DFT results

Calculations on AgCuI2 [I-42d] with r²SCAN+rVV10, averaged at 300 K yield a mean hole mass of 0.93 mₑ. With GGA-PBEsol, we obtain for RbNi2Si2 [I4/mmm] a computed band gap of 0.00 eV. Calculations on KHoTi2O6 [Pmn2_1] with r²SCAN yield an electronic permittivity of 5.67, a lowest optical vibration at Γ of 86 cm⁻¹, a highest vibration at Γ, with the longitudinal shift of 811 cm⁻¹ and a mean frequency of the polar vibrations of 110 cm⁻¹. Calculations on Ba3La9AsSe15 [R3] with r²SCAN yield an electronic permittivity of 8.07. Calculations on Li2GaBO4 [I-4] with HSE yield a computed least direct gap of 6.77 eV, a density of 3.70 g/cm³ and an energy above competing phases of 32 meV/atom. With an independent-particle absorption spectrum (r²SCAN+rVV10, shifted to HSE06's gap), we obtain for Ruddlesden-Popper Ba2SnO4 [I4/mmm] a birefringence at 589 nm of 0.044, a refractive index at 589 nm of 1.99 and a computed height of the onset of absorption above the band gap of 0.39 eV. With r²SCAN, we obtain for ThPd2 [I4/mmm] a density of 11.76 g/cm³, an energy above competing phases of -8 meV/atom, a cohesive energy of 5.63 eV/atom and a states at Fermi level of 0.37 per eV per atom. Calculations on Zr2Au2In [P4/mbm] with r²SCAN yield a width of the hyperbolic range of photon energy of 0.00 eV, a chroma C* of 1, a lightness L* of 78, a redness a* of -1, a yellowness b* of 1 and a least plasma energy over polarisations of 2.90 eV. Calculations on Ba3SrNb2O9 [P6_3/m] (gap: G0W0) with the Bethe-Salpeter equation (on r²SCAN's bands) yield a binding energy of the lowest singlet exciton by the Bethe-Salpeter equation of 1.357 eV, a height of the first bright exciton above the lowest singlet of 531 meV, a separation of the lowest singlet from the first that isn't dark of 251 meV, a total oscillator strength of the first bright exciton of 0.30 per nm³, a best-polarised oscillator strength of the first bright exciton of 0.9 per nm³ and a height of the lowest singlet exciton above the lowest triplet of 113.6 meV. Calculations on gallium antimonate (GaSbO4) [Cmmm] with a calculation of effective masses (r²SCAN on HSE06's structure, without spin-orbit coupling) yield a mean hole mass of 1.48 mₑ, a density-of-states mass of the electrons of 0.25 mₑ, an electron mass in the lightest direction of 0.23 mₑ, an electron mass in the heaviest direction of 0.31 mₑ, an electrons' distance to the next band at their edge of 4.22 eV and a density-of-states mass of the holes of 1.46 mₑ. Calculations on SrRh2Be4P2 [P4/mmm] with r²SCAN yield a net magnetic moment of 0.00 μB per atom. Calculations on Sc3Ir3SnP2 [P-62m] (pair: P Sn) with a learned potential yield a cost of the cheapest exchange of two atoms by a learned potential of 0.88 eV and a height of the lowest other order in a small cell by a learned potential of 81 meV per atom.